First-principles data

According to r2SCAN+rVV10, GeP2S6 [R3] has a field gradient Vzz (Ge) of -0.49 ×10²¹ V/m², a field gradient's asymmetry (Ge) of 0.00, a quadrupole coupling size (Ge) of 2.33 MHz and a highest NQR line (Ge) of 0.389 MHz.
At the r2SCAN level, Sc5SnS4 [I4/m, #87] shows a field gradient Vzz (Sn) of -0.74 ×10²¹ V/m², a field gradient's asymmetry (Sn) of 0.00, a field gradient Vzz (S) of -0.82 ×10²¹ V/m², a field gradient's asymmetry (S) of 0.20, a quadrupole coupling size (S) of 1.38 MHz and a highest NQR line (S) of 0.696 MHz.
At the r2SCAN level, double perovskite Ba2LuNbO6 shows a field gradient Vzz (Ba) of 0.00 ×10²¹ V/m², a field gradient Vzz (Lu) of 0.00 ×10²¹ V/m², a field gradient Vzz (Nb) of 0.00 ×10²¹ V/m², a field gradient Vzz (O) of -0.57 ×10²¹ V/m², a field gradient's asymmetry (O) of 0.00 and a quadrupole coupling size (O) of 0.352 MHz.
At the r2SCAN level, BaPdZn2Ga [Imm2, #44] shows a field gradient Vzz (Ba) of -5.44 ×10²¹ V/m², a field gradient's asymmetry (Ba) of 0.01, a quadrupole coupling size (Ba) of 31.0 MHz, a highest NQR line (Ba) of 15.5 MHz, a field gradient Vzz (Pd) of 7.10 ×10²¹ V/m² and a field gradient's asymmetry (Pd) of 0.11.
According to r2SCAN+rVV10, AcCuCl4 [I4_1/a, #88] has a field gradient Vzz (Cl) of -6.74 ×10²¹ V/m², a field gradient's asymmetry (Cl) of 0.89, a quadrupole coupling size (Cl) of 13.3 MHz and a highest NQR line (Cl) of 7.49 MHz.
At the r2SCAN level, YFeRuB2 [I-4m2, #119] shows a field gradient Vzz (Y) of -8.87 ×10²¹ V/m², a field gradient's asymmetry (Y) of 0.00, a field gradient Vzz (Fe) of 3.24 ×10²¹ V/m², a field gradient's asymmetry (Fe) of 0.00, a field gradient Vzz (Ru) of 4.60 ×10²¹ V/m² and a field gradient's asymmetry (Ru) of 0.00.
At the r2SCAN+U+rVV10 level, KHgMnBr6 [P-31c] shows a field gradient Vzz (K) of -0.40 ×10²¹ V/m², a field gradient's asymmetry (K) of 0.00, a quadrupole coupling size (K) of 0.586 MHz, a highest NQR line (K) of 0.293 MHz, a field gradient Vzz (Mn) of -0.45 ×10²¹ V/m² and a field gradient's asymmetry (Mn) of 0.00.
At the r2SCAN level, Ba3Zn2Sn3 [Cmcm, #63] shows a field gradient Vzz (Zn) of -1.80 ×10²¹ V/m², a field gradient's asymmetry (Zn) of 0.35, a quadrupole coupling size (Zn) of 5.32 MHz and a highest NQR line (Zn) of 1.56 MHz.